Computed values

Q: What does r2SCAN give for Sr₂MnAlS₅ [P1]?
A: The E_f is -1.69 eV/atom.

Q: What does r2SCAN + SOC give for GaBr₂F [Pnna]?
A: The spin-splitting energy ΔE (VB) is 0.00 meV, the VB spin-splitting coefficient α is 0.00 eV Å, the spin-orbit-induced spin splitting in the conduction band is 0.00 meV and the spin-splitting parameter α of the conduction band is 0.00 eV Å.

Task: estimate the r2SCAN result for rhombohedral chromium(III) sulfide.
Answer: electron effective mass mn* (density of states) 1.2 m_e, 300 K effective density of conduction-band states NC 3.2e+19 cm⁻³, energy offset of the next same-spin conduction band 0.00 eV, energy of the opposite-spin conduction band minimum above the CBM 0.53 eV, effective mass of holes 1.2 m_e and density-of-states mass md* for holes 1.5 m_e

Q: What does r2SCAN give for Y₃MgIr₂PtZn₂ [Amm2]?
A: The magnitude of the Zn quadrupole coupling constant is 5.54 MHz and the Zn NQR frequency ν_NQR (highest line) is 1.65 MHz.

Task: estimate the r2SCAN shifted to the HSE06 gap + SOC result for Li₃BiBr₆ [C2].
Answer: refractive index n for 589 nm light polarised almost normal to the a–b plane 2.22, refractive index at 589 nm in a direction 6° from the a axis 2.26 and refractive index nb at 589 nm 2.28

Task: estimate the r2SCAN result for TaVO₅ [P2₁/c].
Answer: valence-band separation Ev1 − Ev2 0.00 eV

Q: What does r2SCAN give for Pd₆AuZn₃ [P2₁/m]?
A: The plasma energy is 4.86 eV, the rms Fermi velocity ⟨v_F²⟩^(1/2) is 6.89 ×10⁵ m/s, the product of electrical resistivity ρ and carrier mean free path λ is 15.2 ×10⁻¹⁶ Ω m², the plasma frequency along the direction where it is lowest is 4.38 eV, the maximum Drude plasma frequency is 5.36 eV and the electrical resistivity times electron mean free path (ρ·λ) for transport along the best axis is 13.2 ×10⁻¹⁶ Ω m².

Task: estimate the r2SCAN+rVV10 result for GeH₃SCl₃ [Cm].
Answer: calculated Eg^dir 2.29 eV

Q: What does HSE06 give for Sr(AsF₆)F [P1̄]?
A: The calculated Eg^dir is 6.98 eV and the calculated electronic band gap Eg with SOC included is 6.98 eV.

Q: What does r2SCAN+rVV10 shifted to the HSE06 gap give for CsNpSnSe₃ [P2₁/m]?
A: The calculated excess of the optical onset over the energy gap is 0.66 eV, the threshold energy for direct absorption of 10 per micrometer is 2.32 eV, the α_dir(589 nm) is 4.8 per μm and the maximum theoretical PV efficiency for a 0.5-micrometer-thick absorber (direct absorption only) is 18.4 %.

Q: What does r2SCAN give for Tl₃PaV₂S₆ [C2/m]?
A: The electron effective mass mn* (density of states) is 0.83 m_e, the 300 K effective density of conduction-band states NC is 1.9e+19 cm⁻³, the energy offset of the next same-spin conduction band is 0.58 eV, the effective mass of holes is 6.3 m_e, the density-of-states mass md* for holes is 8.0 m_e and the 300 K effective density of valence-band states NV is 5.7e+20 cm⁻³.

Task: estimate the r2SCAN+rVV10 result for Ba₂Sr₂Bi₂Se [I4/mmm].
Answer: second-order elastic constant C11 78.8 GPa, second-order elastic constant C12 4.8 GPa, second-order elastic constant C13 10.3 GPa, second-order elastic constant C33 73.7 GPa, second-order elastic constant C44 9.8 GPa and second-order elastic constant C66 13.5 GPa